Calculated properties

With PBEsol, we obtain for the band of the bend of SiH bonded to three Si (2 modes per cell) at the reacting site before the step N-H* + Hf(NEtMe)4 → N-Hf(NEtMe)3* + HNEtMe on Si(100)-(2×1), with one NH2 and one H on each dimer, and every NH2 on the same side of the row (1.2 nm² cell) (remark: not checked against measurements) an I_IR per cell (E ⊥ surface) of 0.0 km/mol.
Calculations on a Ga vacancy near the Si3N4/Al0.25Ga0.75N interface, polar faces (3.2 Å from interface 1 on the Al0.25Ga0.75N side, metal-face Al0.25Ga0.75N(0001) in contact with Si3N4) with TASK (remark: one site in one model; a metastable level in HSE06; a broken-symmetry spin state; the same calculation in HSE06 missed its lab check) yield a (+1/0) charge transition level above the VBM of Al0.25Ga0.75N of 0.29 eV.
With PBEsol ΔSCF on HSE06 geometries, we obtain for a Hf atom (bonded to 6 O at 2.01 to 2.21 Å; bonded to the added O; 1.4 Å into the amorphous HfO2 from the interface) at interstitial O (charge +2; 1.8 Å into the amorphous HfO2 from the interface) in a stack of HfO2 on SiO2 (both amorphous) (remark: atoms' shifts narrowly missed their lab check; one small model of the interface; includes a wider rearrangement of the stack; atoms move off their sites; the frozen core made Hf's shifts 21% too large in test molecules) a Hf 4f CLS vs. the same atom with the defect absent of 0.72 eV, a Hf 4f core-level shift in the initial-state approximation, with respect to the same atom in the absence of the defect of 0.69 eV and a final-state component of the Hf 4f CLS vs. the same atom in the defect-free cell of 0.03 eV.
Calculations on an interstitial fluorine atom (F_i) in alpha-quartz SiO2 (spin magnetic moments of 0 and 1 μB in charge states +1 and 0, respectively, metastable in charge state +1) with HISS (remark: the same atoms are lower as another defect; one vibration describes it poorly; such values missed their lab check) yield an effective phonon frequency ħΩ for charge state +1 in the +1/0 configuration coordinate diagram of 45 meV, a S_HR in charge state 0, from the geometry of charge state +1 of 220, an effective phonon frequency ħΩ for charge state 0 in the +1/0 configuration coordinate diagram of 27 meV and a FWHM at 0 K of the luminescence from electron capture by a centre of charge +1 of 1.18 eV.
Calculations on a carbon–germanium defect pair (C_O–Ge_In) in cubic In2O3 (lowest-energy configuration for each charge state) with r2SCAN (remark: not checked against measurements) yield a relaxation volume in charge state +3 with the Fermi level at the valence band maximum of 10.4 Å³, a charge-state +3 relaxation volume, Fermi level pinned to the conduction band edge of 26.6 Å³, a (dE_f/dε_∥)_min over orientations, (001) biaxial strain, tension positive, q = +3, E_F = E_VBM of -132 meV/%, a maximum dE_f/dε over defect orientations for biaxial tensile strain in the (001) plane, q = +3, E_F at the VBM of -70 meV/%, a strain sensitivity of the defect formation energy under [110] uniaxial tensile stress, signed minimum over orientations (q = +3, Fermi level at VBM) of -132 meV/% and an upper limit over orientations of the formation energy vs. tensile strain slope, uniaxial stress along [110], charge +3, Fermi energy at the valence band edge of 85 meV/%.
Calculations on vacancy-assisted scandium migration in Pd2Si (palladium silicide) [P-62m] (Pd-site substitutional–vacancy pair, vacancy also on the Pd site) with r2SCAN yield a net Bader charge of the Sc atom in the transition state of 1.66 e, a magnetic moment of Sc at the transition state of 0 Bohr magnetons, a V_rel (saddle point) of 8.3 Å³, a minimum Sc-Pd distance at the transition state of 2.55 Å and a minimum Sc-Si distance at the transition state of 2.75 Å.
Calculations on an O atom (bonded to 3 In and 1 Zn; 3.29 Å from the defect) at an O vacancy with one H 2.6 Å away (charge -1; as H on metal; the missing O was bonded to 1 In, 1 Ga and 2 Zn; the metals nearest to the vacant site are Ga at 1.6 Å, In at 1.7 Å, Zn at 2.2 Å, Zn at 2.3 Å and Zn at 3.6 Å) in amorphous mixed oxide of indium, gallium and zinc in the atomic proportions 2:1:1 with r2SCAN (remark: not checked against measurements; a learned potential made the glass; metals trap two of the electrons, and in HSE06 such forms are almost never as stable as charge +1; without the cell's charged background, about 0.2 eV higher per unit of positive charge; with the core hole its sign may differ) yield an O 1s binding energy shift in the initial-state approximation, relative to the O mean in the pristine film of -0.32 eV and an initial-state contribution to the O 1s binding energy shift, referenced to the same atom with no defect present of -0.06 eV.
With rev-vdW-DF2, we obtain for Zn_ad on free-standing ML 2H-WS2 a charge state with the lowest formation energy at midgap E_F of 0.00 e.
With rev-vdW-DF2, we obtain for cleavage of Si3H8* into SiH3SiH2SiH2* + H* on a tetragonal MoSi2(112) slab terminated by Si and pre-covered by 2.4 (CH3)3CN per nm² (slab cell with a surface area of 1.65 nm²) (remark: this method missed its lab check on clean surfaces' barriers) an energy barrier for the surface reaction from the adsorbed initial state of 0.92 eV, an E_a,rev (from separately adsorbed products) of 1.72 eV and a TS energy vs. gas-phase reactant of 0.51 eV.
With CCSD(T)//ωB97X-D3(BJ), we obtain for the gas-phase ion-pair formation e⁻ + LaCl2(OiPr) → LaCl2⁺ + OiPr⁻ + e⁻ (remark: not checked against measurements) a 0 K thermochemical threshold energy of 9.29 eV.
Calculations on the gas-phase dissociative electron attachment e⁻ + BMe2(dmae) → BMe2⁻ + dmae (dmae: 2-dimethylaminoethoxo) with r²SCAN-D4//ωB97X-D3(BJ) (remark: not checked against measurements) yield a 0 K thermochemical threshold energy of 5.49 eV.
Calculations on Si substituting for Co at the coincidence interface of Si-terminated CoSi2(111) with Ru(0001) (interfacial area of 0.86 nm² per antisite, 7:13 surface-cell matching, rotated 5.2°, strains of 2% and 2% applied to Ru) with r2SCAN (remark: this method missed its lab check; an idealized interface, with no sites tried inside the Ru; the conductor would break within itself first) yield a Rice-Wang change in the work of separation per antisite atom, antisite on the Ru fracture surface (negative if embrittling) of -0.49 eV and a change in the work of separation per area (antisite atom on the Ru fracture surface) of -0.09 J/m².
Calculations on a Ge dangling bond (backed by two Si and one Ge) near the interface of SiO2 on relaxed Si0.5Ge0.5(001) (0.5 Å into the Si0.5Ge0.5 from interface 2, total charge 0, reaction: Ge• + HCl → Ge-Cl + H) with LC-ωPBE (remark: one path at one site in one model; the released atom ends up bonded, not free; not checked against measurements) yield an IS energy referenced to the separated reactants, neutral dangling bond and gas-phase HCl of 0.79 eV and a formation energy of the final state from the neutral dangling bond and gas-phase HCl of 0.21 eV.
With r2SCAN, we obtain for a hafnium–hydrogen defect pair (Hf_La–H_i) in A-La2O3 (charge +2, C1 symmetry, local vibrational mode: the highest of 3 found about its light atoms, mainly a stretch of O-H) (remark: rough, as the stretch pulls hard on its neighbours) a harmonic frequency of 3178 cm^-1, a wavenumber ν̃ in the harmonic approximation for ²H on the defect's H site of 2320 cm^-1 and a harmonic LVM frequency with one ¹⁶O located 0.99 Å from the defect H replaced by ¹⁸O of 3167 cm^-1.
Calculations on Sn on Hf's site next to Ti on Hf's site in monoclinic HfO2 [P21/c] (charge 0) with r2SCAN yield a Bader charge of one O atom 1.2 Å from the defect center of -1.24 e, a Bader charge of one O atom 1.3 Å from the defect center of -1.24 e, a Bader charge of one O atom 2.4 Å from the defect center of -1.22 e, an avg. Bader charge (2 O sites, 2.6 Å from defect center) of -1.31 e, a Bader charge of one O atom 2.7 Å from the defect center of -1.33 e and a Bader charge of one O atom 3.0 Å from the defect center of -1.31 e.
Calculations on reacted SiH2(NEt2)2 (split into C8H21N2Si (on Mo) and H (on Mo)) on bare Mo(110) (coverage 0.65 per nm²) with r²SCAN on r²SCAN+rVV10 geometries (remark: other products may be lower) yield a work function with the adsorbate present of 3.69 eV.
Calculations on an O atom (bonded to 2 Ga and 1 Zn at 1.84 to 2.07 Å) in amorphous In-Ga-Zn oxide (In:Ga:Zn = 2:3:1) (defect-free, quenched sample 7) with r²SCAN with semicore states (remark: such values missed their lab check; a learned potential made the glass) yield a C_Q(¹⁷O) of 5.89 MHz.
Calculations on the reaction N2H4* → 2 NH2* on Ir(211) precovered with 1.6 (MeCp) per nm² (slab cell with a surface area of 1.82 nm²) with harmonic transition-state theory on r²SCAN+rVV10//rev-vdW-DF2 (remark: the same calculation in rev-vdW-DF2 missed its lab check on clean surfaces' barriers; any barrier to entering the layer is left out) yield a log10 of the probability of reaction per impinging gas molecule at 300 °C, provided the layer does not block it of 0.0.
With HSE06 ΔSCF on r²SCAN+rVV10 geometries, we obtain for a C atom (in CH3; bonded to 3 H, and to C of the surface) of reacted AlMe2Cl (split into CH2AlCl (on C), CH3 (on C) and H (on C)) on bare diamond(100), with symmetric dimers (2×1) (coverage 0.99 per nm²) (remark: its lab check passed, but had no case like this; other products may be lower) a BE(C 1s) relative to E_vac of the surface prior to adsorption (single-line experimental calibration) of 290.40 eV and a ΔE_B(C 1s) relative to the substrate line of -0.60 eV.
Calculations on Hf on Ga's site next to Mg on Ga's site in β-Ga2O3 [C2/m] (charge +1, spin 1/2, on the Ga site with 6 O at a mean 2.00 Å and the Ga site with 6 O at a mean 2.00 Å, about C1 symmetry, nucleus: Mg with 6 O at 1.98 to 2.12 Å, part of the defect, 2.12 Å from the atom with the most spin) with r²SCAN on HSE06 geometries (remark: the sign means little, as η is near 1) yield an e²qQ/h for ²⁵Mg of 6.12 MHz.
Calculations on an interstitial iron atom (Fe_i) in TaN (tantalum nitride) [P-6m2] with RPBE on r²SCAN geometries (remark: not checked against measurements) yield a solution energy of Fe relative to bulk Fe of 6.75 eV.
Calculations on an arsenic–beryllium defect pair (As_Ga–Be_Ga) in zincblende GaAs [F-43m] (charge 0, spin 1/2, about Cs symmetry, nucleus: Ga with 4 As at 2.45 to 2.46 Å, 6.13 Å from the atom with the most spin) with HSE06 (remark: the isotropic part lacks core polarization) yield a gallium-69 contact hyperfine constant of 42.7 MHz and a Ga-69 dipolar hyperfine constant A_dip (A∥ = A_iso + 2A_dip) of 1.48 MHz.
With LAK with a full core hole on r²SCAN geometries, we obtain for a random O atom in InGaZnO4 quenched into the amorphous state at 270 K ps⁻¹ (free of defects) (remark: such values missed their lab check; a learned potential made the glass) a mean O K-edge absorption threshold energy over the 8 sites coordinated to 2 In and 1 Ga (defined at 0.25 Mb, 1 eV broadening, energy axis calibrated on the measured ZnO peak) of 531.73 eV, an arithmetic mean of the oxygen K-edge onsets of the 3 sites with bonds to 2 indium, 1 gallium and 1 zinc atoms (defined at 0.25 Mb, 1 eV spectral broadening, energy axis calibrated with the measured ZnO peak) of 532.18 eV, a mean O K-edge absorption threshold energy over the 3 sites coordinated to 2 In and 2 Zn (defined at 0.25 Mb, 1 eV broadening, energy axis calibrated on the measured ZnO peak) of 531.87 eV, a mean O K-edge absorption threshold energy over the 5 sites coordinated to 3 In and 1 Zn (defined at 0.25 Mb, 1 eV broadening, energy axis calibrated on the measured ZnO peak) of 531.74 eV, a mean O K-edge absorption threshold energy over the 5 sites coordinated to 1 In and 2 Ga (defined at 0.25 Mb, 1 eV broadening, energy axis calibrated on the measured ZnO peak) of 532.38 eV and an arithmetic mean of the oxygen K-edge onsets of the 6 sites with bonds to 1 indium, 1 gallium and 1 zinc atoms (defined at 0.25 Mb, 1 eV spectral broadening, energy axis calibrated with the measured ZnO peak) of 531.90 eV.
Calculations on zinc-site iridium (Ir_Zn) in wurtzite ZnO (charge 0, spin 3/2, about C3v symmetry, nucleus: O with 4 Zn at 1.96 to 1.98 Å, 5.02 Å from the atom with the most spin, mean of 6 alike) with HSE06 yield an isotropic ¹⁷O hyperfine constant A_iso of -1.05 MHz, a uniaxial hyperfine constant b of the oxygen-17 nucleus (A∥ = a + 2b) of -0.18 MHz, a net spin within the atom's Voronoi cell of 0.003 electrons and a p-orbital spin population in the atom's PAW sphere of 0.002 electrons.
With optB88-vdW//rev-vdW-DF2, we obtain for Si2H6* dissociation to SiH3SiH2* + H* over Si-precovered, Si-terminated NbSi2(10-12) (13.7 adatoms/nm²) (slab cell with a surface area of 1.53 nm²) (remark: the same calculation in rev-vdW-DF2 missed its lab check on clean surfaces' barriers; the layer has a lower arrangement that the search missed) an energy barrier for the surface reaction from the adsorbed initial state of 0.74 eV, an E_a,rev (from separately adsorbed products) of 1.72 eV and a TS energy vs. gas-phase reactant of 0.20 eV.
With r2SCAN, we obtain for the 12 O atoms (those within 4 Å of the defect) at an O vacancy (charge 0; the missing O was bonded to 2 Ga and 1 Zn; nearest metals Zn at 1.6 Å, Ga at 1.7 Å, Ga at 1.7 Å, Ga at 3.2 Å and Ga at 3.7 Å) in a-GaZnO (Ga:Zn = 5:1) (remark: not checked against measurements; a learned potential made the glass) a mean O 1s ΔBE (initial state, same atoms, defective minus defect-free) of 0.03 eV.
Calculations on a Ga atom (bonded to 5 O; to 4 O without the defect; 2.57 Å from the defect) at interstitial H (charge -1; as a hydroxyl; nearest metals Zn at 2.3 Å, Zn at 2.4 Å, Ga at 2.6 Å, In at 2.6 Å and In at 3.0 Å) in amorphous mixed oxide of indium, gallium and zinc in the atomic proportions 1:3:2 with LAK on r²SCAN geometries (remark: such values missed their lab check; a learned potential made the glass; metals trap two of the electrons, and in HSE06 such forms are almost never as stable as charge +1) yield a ⁷¹Ga NMR quadrupolar coupling parameter C_Q of 14.4 MHz.
Calculations on the reaction AlH3(N(CH3)3)* → AlH2(N(CH3)3)* + H* on Al-terminated RuAl(100) precovered with 5.6 Cl per nm² (slab cell with a surface area of 1.07 nm²) with rev-vdW-DF2 (remark: this method missed its lab check on clean surfaces' barriers; the search may have missed a lower arrangement of the layer) yield an energy barrier for the surface reaction from the adsorbed initial state of 0.60 eV and a TS energy shift, covered minus clean surface, gas-referenced of -1.34 eV.
With DD-PBE0 on HSE06 geometries, we obtain for silicon-site rhenium (Re_Si) in beta-Si3N4 (charge +1, spin 1, about Cs symmetry, nucleus: Si with 4 N at 1.71 to 1.75 Å, 3.15 Å from the atom with the most spin) a net spin within the atom's Voronoi cell of 0.009 electrons.
Calculations on BeO (beryllium oxide) [P63mc] (B4 structure, tensile axis ∥ [2-1-10], uniaxial stress state) with r2SCAN (remark: this method missed its lab check; in r2SCAN an instability sets in before the peak) yield an ideal strength in tension (first peak of the true stress vs. strain curve) of 45.7 GPa and a normalised ideal strength σ_id/E of 0.111.
Calculations on Nb migration by the vacancy mechanism in rock-salt TaC [Fm-3m] (path: the lowest for long-range travel, on Ta's site, paired with a vacancy of Ta) with PBEsol (remark: a rival form or path lies close; not checked against measurements) yield an activation volume for migration (positive when the barrier increases with pressure) of 6.7 Å³, a lowest slope of migration energy vs. tensile biaxial strain in the (001) plane among hop orientations of -466 meV/%, a biaxial strain sensitivity of the activation energy for migration, (001) plane, tension positive, signed maximum over orientations of -128 meV/%, a (∂E_m/∂ε)_min over orientations, uniaxial stress along [100], tension positive of -201 meV/% and an upper limit over orientations of the slope of hopping barrier versus tensile strain, uniaxial loading along [100] of 90 meV/%.
Calculations on a Ga atom (bonded to 4 O; 3.33 Å from the defect) at interstitial H (charge -1; as a hydroxyl; nearest metals Ga at 2.4 Å, Ga at 2.5 Å, In at 3.1 Å, Ga at 3.3 Å and Ga at 3.3 Å) in amorphous mixed oxide of indium, gallium and zinc in the atomic proportions 1:2:1 with r2SCAN (remark: such values missed their lab check; a learned potential made the glass; metals trap two of the electrons, and in HSE06 such forms are almost never as stable as charge +1; includes a lasting rearrangement of the glass) yield a ⁷¹Ga NMR quadrupolar coupling parameter C_Q of 16.9 MHz and an electric field gradient asymmetry parameter of 0.85.